We ran LDA on TlK<sub>2</sub>CsCl<sub>4</sub> (space group P2/m) ((001) biaxial strain, ε = +0.8%) and found that its elastic strain energy is 0.198 meV/atom and its mean in-plane normal stress in the tension-positive convention is 0.166 GPa. We ran r2SCAN on W<sub>5</sub>Ta<sub>4</sub> (space group P-3m1) (remark: without LO-TO splitting) and found that its maximum zone-center phonon frequency (no LO-TO splitting) is 200 cm^-1. We ran HSE06 on VTaCN (space group P6<sub>3</sub>mc) and found that its minimum optical phonon frequency ω<sub>min</sub> at the Γ point (imaginary modes negative) is 85.54 cm^-1. When V<sub>3</sub>Ta<sub>2</sub> (space group Fmmm) (external pressure of 4 GPa) is calculated with r2SCAN, the DOS near E<sub>F</sub> (about ±0.2 eV) is 1.278 states/eV per atom. We ran WC on ordered Ga<sub>0.5</sub>Al<sub>0.5</sub>As<sub>0.75</sub>Sb<sub>0.25</sub> (space group Fmm2) and found that its enthalpy of formation is -0.32 eV/atom. When Lu2NS (space group R3m) (on the lattice of Sc2NS) is calculated with r2SCAN, the room-temperature resistivity is 26.8 uOhm cm. We ran HSE06 on kotulskite (PdTe) and found that its DOS near E<sub>F</sub> (about ±0.2 eV) is 0.394 states/eV per atom and its mean Fermi speed is 6.831 10⁵ m/s. We ran LDA on HgLiKS<sub>2</sub> (space group I-4m2) and found that its minimum optical phonon frequency ω<sub>min</sub> at the Γ point (imaginary modes negative) is 73.37 cm^-1.